{"compound": "Hf3InC", "space_group": "Cmcm", "method": "r2SCAN", "bandgap calculated with spin–orbit coupling (SOC) [eV]": 0.00}